GGA-PBEsol run on CsMnSb [P4/nmm] finished: bulk modulus = 17 GPa
MACE-MPA-0 (machine-learned potential) run on NiPtAu2 [P-6m2] finished: bulk modulus = 172 GPa
GFN1-xTB (tight binding) run on trigonal Zr2WMoS8 [P3m1, No. 156], uniaxial strain ∥ [1-100]: +0.75% (remark: doubtful: it relaxed to a cell whose proportions differ from the given one's by over 8%) finished: computed band gap = 0.08 eV
SevenNet-0 (machine-learned potential) run on rhombohedral KLiNb2O6 [R3m, No. 160] finished: volume = 16.8 Å³ per atom
GGA-PBEsol run on In4SeS3 [Pm] (remark: doubtful: the k-points may have missed a band edge, or a crossing of bands) finished: mean electron mass = 0.31 electron masses
GGA-PBE run on Mn3Ga [P21/m] (remark: doubtful: the run may have ended in a false, metastable or unconverged electronic or spin state) finished: net moment = 0.00 μB per atom [measured: Mn3Ga (D022, I4/mmm): saturation moment per atom 0.26 μB]
revTPSS run on rhombohedral InGa3AlSb5 [R3m, No. 160], (0001) biaxial strain, ε = +1% finished: energy relative to the unstrained cell = 1.831 meV/atom, mean in-plane stress, positive in tension = 1.018 GPa
HSE06@PBE run on orthorhombic PbBr2 [Pnma, No. 62] finished: computed smallest direct gap = 3.362 eV
HSE06@PBE run on GeSi2O6 [C2], +3% biaxial strain in the (001) plane, other dimensions held finished: computed smallest direct gap = 6.778 eV
GGA-PBE run on Cu4GeSiSb4 [Amm2] finished: volume = 21.3 Å³ per atom
GGA-PBEsol run on monoclinic ordered In0.75Al0.25N [Pm, No. 6], uniaxial strain ∥ [100]: +1% finished: hole mass (harmonic mean over directions) = 0.145 m_e, energy relative to the unstrained cell = 0.908 meV/atom, uniaxial stress, positive in tension = 2.181 GPa
GGA-PBE run on cubic As [Pm-3m, No. 221] finished: density of states within about 0.2 eV of the Fermi level = 0.439 states/eV per atom, mean Fermi velocity = 15.77 10⁵ m/s, shear modulus (Hill average) = 39.21 GPa, Young's modulus (Hill average) = 101.0 GPa, elastic constant C11 = 181.2 GPa, elastic constant C12 = 28.50 GPa [measured: As (R-3m): Young's modulus 75.8 GPa]
GFN1-xTB (tight binding) run on hexagonal BN [P-6m2, No. 187] finished: lowest optical phonon at the zone centre (negative if imaginary) = 10.15 cm⁻¹
GGA-PBE run on zinc-blende SnC finished: computed smallest direct gap = 0.616 eV
LDA run on trigonal PbSnCSe [P3m1, No. 156] finished: elastic constant C11 = 165.2 GPa, elastic constant C12 = 47.71 GPa, elastic constant C13 = 9.41 GPa, elastic constant C33 = 28.31 GPa, elastic constant C44 = -11.72 GPa
TPSS run on SiSn [R-3m], +2% biaxial strain in the (11-20) plane finished: energy relative to the unstrained cell = 8.531 meV/atom, mean in-plane stress, positive in tension = 2.408 GPa